r²SCAN predicts that the (110) surface plane of Cu1 Ir1 O6 Sr3 (C2/c, No. 15) (SrO-terminated, with O beneath, from the bulk band edges) has an electron affinity of 3.0 eV.
r²SCAN predicts that the (20-1) surface of Bi6ZnO8(SO4)2 (C2) (ending in Bi over O, from the bulk band edges) has an electron affinity of 2.1 eV.
HSE06 predicts that the (100) surface of Ca2MgAl2Si3O12 (P-1) (ending in 2 O (out of Si2O4) over Si2O2 (out of Si2O4) and O, from the bulk band edges) has an electron affinity of 2.5 eV.
HSE06 gives the (010) surface plane of Al4 C1 O4 (Cmc21, No. 36) (terminated by O (out of CO), with C (out of CO) and 2 Al beneath, from the bulk band edges) an electron affinity of 2.9 eV.
r2SCAN+rVV10 gives the (110) surface plane of ordered Ga0.875Al0.125Sb (F-43m, No. 216) (Ga3AlSb4-terminated, with Ga4Sb4 beneath, from the bulk band edges) an electron affinity of 4.1 eV.
HSE06 gives the (102) surface of ZnBeTe2 (I-42d) (ending in Te over Zn2Be2Te2, from the bulk band edges) an electron affinity of 2.9 eV.
r²SCAN predicts that the (112) surface plane of scheelite-type ScVO4 (O-terminated, with 2 O beneath, from the bulk band edges) has an electron affinity of 5.1 eV.
r²SCAN gives the (010) surface plane of Ca1 F6 Mg2 (C2/m, No. 12) (Ca1 F6 Mg2-terminated, with Ca1 F6 Mg2 beneath, from the bulk band edges) an electron affinity of 0.7 eV.
r²SCAN predicts that the (10-12) surface plane of ordered Cd0.5Zn0.5Se0.5S0.5 (P3m1, No. 156) (terminated by a half layer of S, with Cd beneath, from the bulk band edges) has an electron affinity of 5.1 eV.
HSE06 gives the (10-10) surface of ZnO (P63mc) (ending in half a plane of ZnO over ZnO, from the bulk band edges) an electron affinity of 4.3 eV. Measurements on ZnO (wurtzite, P63mc) find an electron affinity of 4.35 eV.
r²SCAN gives the (010) surface of K2PdS8O26 (P-1) (ending in O over O and O, from the bulk band edges) an electron affinity of 5.7 eV.
HSE06 predicts that the (11-20) surface of Cd5TeS4 (R3m) (ending in Cd5TeS4 over Cd5TeS4, from the bulk band edges) has an electron affinity of 4.6 eV.
r²SCAN predicts that the (110) surface plane of Fe1 Rh2 S4 (Fd-3m, No. 227) (FeRhS2-terminated, with S beneath, from the bulk band edges) has an electron affinity of 5.2 eV.
HSE06 gives the (100) surface plane of O3 Te1 (Pnna, No. 52) (terminated by 2 O, with O beneath, from the bulk band edges) an electron affinity of 7.9 eV.
r2SCAN+U+rVV10 predicts that the (10-11) surface plane of Cl9 Rb3 W2 (P63/mmc, No. 194) (Cl-terminated, with Rb beneath, from the bulk band edges) has an electron affinity of 2.0 eV.
HSE06 predicts that the (331) surface of SrCaAuBi (F-43m) (ending in half a plane of Au over Ca, from the bulk band edges) has an electron affinity of 2.8 eV.